{"compound": "amorphous ternary oxide containing indium and gallium in a mole ratio of 1 to 5", "system": "Ga atom (bonded to 5 O; to 4 O without the defect; 3.97 Å from the defect) at interstitial H (charge -1; as a hydroxyl; nearest metals Ga at 2.2 Å, In at 2.6 Å, Ga at 2.8 Å, Ga at 2.8 Å and Ga at 3.1 Å)", "method": "r²SCAN", "remark": "not checked against measurements; a learned potential made the glass; metals trap two of the electrons, and in HSE06 such forms are almost never as stable as charge +1; includes a lasting rearrangement of the glass; without the cell's charged background, about 0.2 eV higher per unit of positive charge; with the core hole its sign may differ", "initial-state gallium 1s core-electron binding energy minus its mean value in the film without defects [eV]": -0.73, "initial-state gallium 1s core-electron binding energy minus that of the same atom without the defect [eV]": -0.71}
{"compound": "amorphous 3:2:1 indium-gallium-zinc oxide", "system": "Ga atom (bonded to 4 O; 3.59 Å from the defect) at an O vacancy (charge +2; the missing O was bonded to 2 In, 1 Ga and 1 Zn; nearest metals In at 2.3 Å, In at 2.3 Å, Ga at 2.3 Å, Zn at 2.4 Å and Ga at 3.6 Å)", "method": "r²SCAN", "remark": "not checked against measurements; a learned potential made the glass; includes a lasting rearrangement of the glass; without the cell's charged background, about 0.2 eV higher per unit of positive charge; with the core hole its sign may differ", "initial-state gallium 1s core-electron binding energy minus its mean value in the film without defects [eV]": 0.77, "initial-state gallium 1s core-electron binding energy minus that of the same atom without the defect [eV]": 0.48}
{"compound": "amorphous 1:4:1 indium-gallium-zinc oxide", "system": "Ga atom (bonded to 5 O; 3.01 Å from the defect) at an O vacancy holding two H (charge 0; as two H on metals; the missing O was bonded to 3 Ga and 1 Zn; nearest metals Ga at 1.7 Å, Ga at 2.0 Å, Ga at 2.4 Å, Zn at 2.7 Å and Ga at 3.5 Å)", "method": "r²SCAN", "remark": "not checked against measurements; a learned potential made the glass; with the core hole its sign may differ", "initial-state gallium 1s core-electron binding energy minus its mean value in the film without defects [eV]": -0.47, "initial-state gallium 1s core-electron binding energy minus that of the same atom without the defect [eV]": -0.01}
{"compound": "amorphous In-Ga oxide (In:Ga = 1:2)", "system": "Ga atom (with a share of the trapped electrons; neighbours O at 1.88, 1.88 and 1.89 Å; nearest metal In at 2.61 Å; 3.06 Å from the defect) at interstitial H (charge -1; as a hydroxyl; nearest metals Ga at 2.3 Å, In at 2.5 Å, In at 2.5 Å, In at 2.8 Å and Ga at 3.1 Å)", "method": "r²SCAN", "remark": "not checked against measurements; a learned potential made the glass; metals trap two of the electrons, and in HSE06 such forms are almost never as stable as charge +1; includes a lasting rearrangement of the glass; without the cell's charged background, about 0.2 eV higher per unit of positive charge; with the core hole its sign may differ", "initial-state gallium 1s core-electron binding energy minus its mean value in the film without defects [eV]": -0.02, "initial-state gallium 1s core-electron binding energy minus that of the same atom without the defect [eV]": 0.28}